First-principles data

Crystal & System & Functional & Remark & log10 of the barrier-crossing rate constant (k in s⁻¹) at 100 °C & log10 of the barrier-crossing rate constant (k in s⁻¹) at 200 °C & log10 of the barrier-crossing rate constant (k in s⁻¹) at 300 °C & log10 of the barrier-crossing rate constant (k in s⁻¹) at 400 °C \\
\hline
OH-terminated amorphous SiO₂ (4.1 OH nm⁻²) & reaction O-H* + O-Ta(OEt)4* → (O)2Ta(OEt)3* + EtOH (later ligand exchange; following O-H* + Ta(OEt)5 → O-Ta(OEt)4* + EtOH; the grafted Ta is bonded to one O and one OH of the surface), 1.45 nm² cell & transition-state theory on HSE06-D3(BJ)//r2SCAN+rVV10 with a ωB97M-V cluster correction & r2SCAN+rVV10 missed its lab check on barriers; one patch of a glass that a learned potential made; the products lie above the transition state & 8.4 & 9.4 & 10.1 & 10.5 \\